According to r2SCAN, sodium on the chromium site in C15 Cr2Nb (substituted fraction x = 1/16) has a density of states within about 0.4 eV of the Fermi energy of 0.828 states/eV per atom.
At the HSE06 level, Na substituting for Ca in Ca3InO (Pm-3m) (16.7% Na) shows a density of states within about 0.4 eV of the Fermi energy of 0.362 states/eV per atom.
At the r2SCAN level, AuCu4Pd2Sn (Amm2, No. 38) shows a density of states within about 0.4 eV of the Fermi energy of 0.327 states/eV per atom and a ΔH_mix relative to Cu6AuSn (P-6m2) and Pd6AuSn (P-6m2) of -71.30 meV per atom.
At the r2SCAN level, a neutral Mg vacancy in MgYScAl (F-43m) (32-atom cell) shows a density of states within about 0.4 eV of the Fermi energy of 0.657 states/eV per atom.
At the PBEsol level, a neutral palladium-on-niobium antisite in NbPdTiZn (P4mm, No. 99) (32-atom simulation cell) (remark: doubtful: the average over energy may be far from the value at the Fermi level itself, and can even change the other way) shows a density of states within about 0.4 eV of the Fermi energy of 0.796 states/eV per atom.
At the optPBE-vdW level, Cu2Si2Zr (Fmmm, No. 69) shows a density of states within about 0.4 eV of the Fermi energy of 0.276 states/eV per atom.
According to HSEsol, a neutral Cu-on-Al antisite (12-fold site) in IrCu2Al4 (Cmmm) (28-atom cell) has a density of states within about 0.4 eV of the Fermi energy of 0.202 states/eV per atom.
At the HISS level, PuOsB2 (Pnma) shows a density of states within about 0.4 eV of the Fermi energy of 0.176 states/eV per atom, a spin polarization ratio near the Fermi energy of 23.40 % and a maximum site-projected spin moment of 4.357 Bohr magnetons.
According to r²SCAN+rVV10, Mo substituting for Cr (13-fold site) in Cr5Rh (P4/mmm) (1 in 20) (remark: doubtful) has a density of states within about 0.4 eV of the Fermi energy of 0.604 states/eV per atom, a spin polarization ratio near the Fermi energy of 65.91 %, a total spin moment per cell of 12.43 Bohr magnetons and a maximum site-projected spin moment of 2.898 Bohr magnetons.
According to HSE06, ZrAuGe2 (P4/mmm) has a density of states within about 0.4 eV of the Fermi energy of 0.343 states/eV per atom.
According to HSE06, a neutral missing platinum atom (site 4 of 4) in Pt9Sc2Y (P4/mmm, No. 123) (24-atom simulation cell) has a density of states within about 0.4 eV of the Fermi energy of 0.505 states/eV per atom.
According to MS-PBEl, CaPPt3 (C2/m, No. 12) has a density of states within about 0.4 eV of the Fermi energy of 0.404 states/eV per atom.
At the SCAN+rVV10 level, Cd substituting for Cu in Co2CuAl3 (P4/mmm) (1 in 4) shows a density of states within about 0.4 eV of the Fermi energy of 0.415 states/eV per atom.
At the GFN1-xTB (tight binding) level, Mo3NbSSe7 (P3m1, No. 156) (remark: doubtful: it relaxed to a cell whose proportions differ from the given one's by over 8%) shows a density of states within about 0.4 eV of the Fermi energy of 0.264 states/eV per atom.
According to N12, N6Nb3TiZr2 (P3m1, No. 156) has a density of states within about 0.4 eV of the Fermi energy of 0.369 states/eV per atom.
According to PBEsol, La5Zn3 (P4/mmm, No. 123) has a density of states within about 0.4 eV of the Fermi energy of 1.040 states/eV per atom.
At the HSE12 level, Al substituting for Sc in ScBiRu2O6 (R3) (1 in 4) (remark: doubtful: the average over energy may be far from the value at the Fermi level itself, and can even change the other way) shows a density of states within about 0.4 eV of the Fermi energy of 0.216 states/eV per atom.
According to r2SCAN, a neutral missing silicon atom in Si2Y3 (P4/mbm, No. 127) (30-atom simulation cell) has a density of states within about 0.4 eV of the Fermi energy of 0.799 states/eV per atom.
According to LAK, Cr3Hf2Mn (R-3m, No. 166) has a density of states within about 0.4 eV of the Fermi energy of 0.638 states/eV per atom.
According to WC, MgRh3B (Pm-3m) has a density of states within about 0.4 eV of the Fermi energy of 0.837 states/eV per atom.
At the v2-sregTM level, Mo3Te8V (Pmm2, No. 25) shows a density of states within about 0.4 eV of the Fermi energy of 0.376 states/eV per atom, a spin polarization ratio near the Fermi energy of -12.30 % and a maximum site-projected spin moment of 0.905 Bohr magnetons.
According to PBEsol, a neutral missing oxygen atom (3-fold site) in NbO4V (C2/c, No. 15) (24-atom simulation cell) (remark: doubtful: the moment doesn't fit the electron count, so bands are partly filled on this k-mesh) has a density of states within about 0.4 eV of the Fermi energy of 0.448 states/eV per atom, a spin polarization ratio near the Fermi energy of 43.48 %, a total spin moment per cell of 7.28 Bohr magnetons and a maximum site-projected spin moment of 1.426 Bohr magnetons.
According to optB88-vdW, Ca3Cu3Zn8 (C2/m) has a density of states within about 0.4 eV of the Fermi energy of 0.423 states/eV per atom.
At the HISS level, indium on the aluminum site (site 3 of 5) in titanium trialuminide (I4/mmm, No. 139) (dopant: In, 8.33%) shows a density of states within about 0.4 eV of the Fermi energy of 0.273 states/eV per atom.